Q: What does CCSD(T)//ωB97X-D3(BJ) give for the gas-phase dissociation RhF2 → RhF + F (remark: not checked against measurements)?
A: The bond dissociation energy at 0 K is 4.48 eV.